scheelite-type LiBiF4 by PBE0 → theoretical minimum direct band gap 7.27 eV, volumetric mass density 6.17 g/cc, energy relative to the most stable decomposition products -12 meV atom⁻¹
ZrSn(BO3)2 (space group R-3, No. 148) by hybrid DFT (HSE06) → theoretical minimum direct band gap 4.65 eV, theoretical Eg (with SOC) 4.54 eV
silver zinc gallium telluride AgZnGaTe3 (space group C222_1, No. 20) by hybrid DFT (HSE06) → theoretical minimum direct band gap 1.46 eV
potassium lithium telluride KLiTe (space group P4/nmm, No. 129) by hybrid DFT (HSE06) → theoretical minimum direct band gap 3.28 eV, theoretical Eg (with SOC) 3.01 eV
Cu2TeSe3 (space group Cc, No. 9) by hybrid DFT (HSE06) → theoretical minimum direct band gap 1.72 eV, theoretical Eg (with SOC) 1.27 eV, volumetric mass density 5.74 g/cc, energy relative to the most stable decomposition products 7 meV atom⁻¹
lanthanum gallium oxide La4Ga6O15 (space group Ima2, No. 46) by r2SCANh → theoretical minimum direct band gap 4.59 eV, theoretical Eg (with SOC) 4.58 eV, volumetric mass density 5.98 g/cc, energy relative to the most stable decomposition products 13 meV atom⁻¹
BaAu2SiSe4 (space group I222, No. 23) by hybrid DFT (HSE06) → theoretical minimum direct band gap 1.78 eV
yttrium aluminum selenide YAlSe3 (space group Pm, No. 6) by hybrid DFT (HSE06) → theoretical minimum direct band gap 2.56 eV, theoretical Eg (with SOC) 2.42 eV
La(CN2)Br (space group P2_1/m, No. 11) by hybrid DFT (HSE06) → theoretical minimum direct band gap 4.70 eV
CaO2 (space group I4/mmm) by DFT (r2SCAN) → theoretical minimum direct band gap 3.72 eV
(H3O)2TiF6 (space group P321, No. 150) by hybrid DFT (HSE06) → theoretical minimum direct band gap 7.12 eV
Ag2CdGeTe2Se2 (space group C2, No. 5) by hybrid DFT (HSE06) → theoretical minimum direct band gap 0.80 eV, theoretical Eg (with SOC) 0.63 eV
rubidium silver tantalum sulfide Rb2AgTaS4 (space group Fddd, No. 70) by HSEsol → theoretical minimum direct band gap 3.50 eV, theoretical Eg (with SOC) 3.46 eV, volumetric mass density 4.17 g/cc, energy relative to the most stable decomposition products -7 meV atom⁻¹
GdBiTe3 (space group R3m) by hybrid DFT (HSE06) → theoretical minimum direct band gap 1.52 eV
RbTaS5 (space group P21/c) by r2SCANh → theoretical minimum direct band gap 2.52 eV, theoretical Eg (with SOC) 2.42 eV, volumetric mass density 4.02 g/cc, energy relative to the most stable decomposition products -9 meV atom⁻¹
AgCuIn2Te2Se2 (space group C2) by hybrid DFT (HSE06) → theoretical minimum direct band gap 0.78 eV
CsRb2LuTe3 (space group C2/m) by HSEsol → theoretical minimum direct band gap 2.98 eV, theoretical Eg (with SOC) 2.79 eV, volumetric mass density 4.23 g/cc, energy relative to the most stable decomposition products 57 meV atom⁻¹
LuYO2(O2) (space group Cm) by hybrid DFT (HSE06) → theoretical minimum direct band gap 5.99 eV, theoretical Eg (with SOC) 5.73 eV, volumetric mass density 7.25 g/cc, energy relative to the most stable decomposition products 40 meV atom⁻¹
mercury zinc sulfide Hg2ZnS3 (space group Cc, No. 9) by hybrid DFT (HSE06) → theoretical minimum direct band gap 1.20 eV
La3NS3 (space group Pnma) by hybrid DFT (HSE06) → theoretical minimum direct band gap 2.17 eV, theoretical Eg (with SOC) 2.17 eV
calcium manganese telluride CaMnTe2 (space group P-4m2, No. 115) by hybrid DFT (HSE06) → theoretical minimum direct band gap 3.23 eV
niobium molybdenum oxide NbMo2O6 (space group P4_2/mnm, No. 136) by hybrid DFT (HSE06) → theoretical minimum direct band gap 1.01 eV
SnAsN3 (space group P2_1, No. 4) by hybrid DFT (HSE06) → theoretical minimum direct band gap 3.01 eV
calcium hafnium sulfide Ca6HfS8 (space group Fm-3m, No. 225) by hybrid DFT (HSE06) → theoretical minimum direct band gap 3.30 eV, theoretical Eg (with SOC) 3.22 eV, volumetric mass density 3.10 g/cc, energy relative to the most stable decomposition products -8 meV atom⁻¹